First-principles data

According to GGA-PBEsol, the (11-20) surface of PtPd<sub>2</sub>Au (space group C2/m, monoclinic) (film thickness 5.6 Å) has a calculated bandgap energy of 0.00 eV.
At the SevenNet-0 (machine-learned potential) level, TaMo<sub>5</sub>W<sub>3</sub> (space group Imm2, orthorhombic) shows a K<sub>0</sub> of 257 GPa.
According to GGA-PBEsol, Ga2Se3S2 (space group Cm) has a formation enthalpy of -0.42 eV per atom.
According to r²SCAN, the (10-10) surface of Pb5CdS6 (space group P-3m1) (10.7 Å film) has a calculated smallest direct gap of 1.168 eV.
At the HSE03 level, the (010) surface of V<sub>4</sub>W<sub>5</sub> (space group C2/m, monoclinic) (film thickness 4.3 Å) shows a calculated bandgap energy of 0.00 eV.
According to PET-MAD-S 1.6 (machine-learned potential), ordered Ba<sub>1.5</sub>Ca<sub>0.5</sub>SnSb<sub>2</sub> (space group C2, monoclinic) has a transverse sound velocity v<sub>t</sub> of the polycrystalline aggregate of 1.641 km s⁻¹ and a Θ<sub>D</sub> (elastic) of 167.0 K.
At the MS1 level, YAgSSe (space group R-3m, rhombohedral) shows a CBM effective mass of 0.35 m_0.
According to AM05, Pd<sub>2</sub>Au<sub>3</sub>In (space group Fddd, orthorhombic) has a DOS near E<sub>F</sub> (about ±0.4 eV) of 0.340 states/eV per atom.